DFT results

We ran WC on B2 PdCu and found that its density of states within about 0.2 eV of the Fermi level is 0.965 states/eV per atom and its mean Fermi velocity is 3.178 10⁵ m/s.
We ran optB88-vdW on tetragonal Zr4Se3S (I4mm) (remark: doubtful: it includes the strain energy of another functional's geometry) and found that its formation energy is -1.35 eV per atom.
We ran rev-vdW-DF2 on orthorhombic Mg2CdAu3Zn2 (Immm) (remark: doubtful: it includes the strain energy of another functional's geometry) and found that its formation energy is -0.34 eV per atom.
When tetragonal Zr3Pt4P4 (I-42m) is calculated with r²SCAN, the formation energy is -0.92 eV per atom.
We ran GGA-PBEsol on orthorhombic Ta2O5 (Cmmm) (+1.2% [100]/[010] shear strain) and found that its lowest optical phonon at the zone centre (negative if imaginary) is 13.67 cm⁻¹, its mean lattice thermal conductivity at 300 K is 13.03 W/(m K) and its mean lattice thermal conductivity at 300 K with a single isotope of each element is 13.04 W/(m K). Experiment gives Ta2O5 (phase not stated) a thermal conductivity of 0.2 W/(m K) (thin film coating, photothermal displacement).
When cubic Au3TaTe4 (P-43m) is calculated with PET-OMAD-S (machine-learned potential), the shear modulus (Hill average) is 13.94 GPa, the Young's modulus (Hill average) is 35.19 GPa, the elastic constant C11 is 44.01 GPa, the elastic constant C12 is 15.02 GPa, the elastic constant C44 is 13.58 GPa and the Poisson's ratio (Hill average) is 0.262.
When orthorhombic RbNaAuBi (Ama2) is calculated with GGA-PBEsol, the lowest optical phonon at the zone centre (negative if imaginary) is 21.72 cm⁻¹.
We ran r2SCAN+D3(BJ) on trigonal HfZr3Se6Te2 (P3m1) (under biaxial strain of +1.5% in the (0001) plane, other dimensions fixed) and found that its density of states within about 0.4 eV of the Fermi level is 0.176 states/eV per atom, its energy relative to the unstrained cell is 4.381 meV/atom and its mean in-plane stress, positive in tension is 1.720 GPa.
When tetragonal Mg2SeS (P-4m2) (superlattice with a 1 + 1 repeat) is calculated with B1WC, the calculated band gap is 3.77 eV.
We ran PBEsol+DMFT on orthorhombic Zr2VWCo2Si4 (C222) and found that its largest lasting moment of a d shell in the paramagnet is 0.984 μB, its largest instantaneous moment of a d shell is 2.058 μB and its mass enhancement of the quasiparticles is 1.652.
We ran GGA-PBEsol on Ti3TaC (Pm-3m) and found that its Poisson's ratio (Hill average) is 0.301, its longitudinal speed of sound in a polycrystal is 6.142 km/s, its transverse speed of sound in a polycrystal is 3.277 km/s and its elastic Debye temperature is 445.8 K.
When Ba4Hg (I4/m) is calculated with BEEF-vdW, the formation energy is -0.19 eV per atom.
We ran DFT-LDA on monoclinic K3BrCl2F6 (C2/m) (remark: doubtful: it includes the strain energy of another functional's geometry) and found that its formation energy is -1.93 eV per atom.
When L12 Ni3Ge (-4.5% (111) biaxial strain) is calculated with GGA-PBEsol, the mean Fermi velocity is 1.659 10⁵ m/s, the energy relative to the unstrained cell is 69.57 meV/atom and the mean in-plane stress, positive in tension is -24.94 GPa.
When orthorhombic YCu3Si2 (Cmmm) is calculated with GGA-PBEsol, the bulk modulus is 131 GPa.
We ran GGA-PBEsol on ScIn3N4 (P-43m) and found that its lowest optical phonon at the zone centre (negative if imaginary) is 113.5 cm⁻¹.